## B2NAs in P-4m2, -1% biaxial strain in the (100) plane
PBEsol results
isotropic aggregate V_S: 6.035 km/s
Debye temperature (elastic): 940.5 K

## titanium orthosilicate (TiSiO4) in Cmmm, orthorhombic
PBE results
isotropic aggregate V_S: 5.902 km/s
Debye temperature (elastic): 924.9 K

## RePt in Pmma
PBEsol results
isotropic aggregate V_S: 2.619 km/s
Debye temperature (elastic): 357.1 K

## Ca3Cd2Hg in P-3m1, trigonal
PET-OMAD-S (machine-learned potential) results
isotropic aggregate V_S: 1.886 km/s
Debye temperature (elastic): 209.9 K